According to r²SCAN ΔSCF on r²SCAN+rVV10 geometries, a surface Zr atom (bonded to 6 O, and to N of the adsorbate; 1.6 Å below the adsorbate-free surface's top heavy atom) beside intact adsorbed NH3 on surface-hydroxylated m-ZrO2(-111) (4.5 OH_br/nm²) (adsorbate coverage of 0.75 per nm²) (remark: its lab check passed, but had no case like this; a bond of the surface opens; less sure for a transition metal in a compound) has a Zr 3d5/2 core-level shift with respect to the substrate line of -0.32 eV, an initial-state contribution to the substrate-referenced zirconium 3d5/2 binding-energy shift of -0.46 eV and a final-state (screening) contribution to the Zr 3d5/2 binding energy shift from the substrate line of 0.14 eV.